DFT results

At the r2SCAN meta-GGA level, an interstitial hydrogen atom neighboring a carbon monovacancy (Hᵢ–V_C) in 4H-SiC (space group P6₃mc) (polytype: 4H, charge: +3, symmetry: C1 (almost Cs)) shows a bond length H-Si (the shortest at the defect) of 1.767 Å and a net spin moment of 0 μB.
According to HSE06 at r2SCAN's lattice, an interstitial hydrogen atom neighboring substitutional gold (Hᵢ–Au_Si) in diamond cubic Si (space group Fd3̄m) (C1 geometry, q = +1) has a bond length H-Si (at the defect, 64-site cell, one k-point) of 1.645 Å.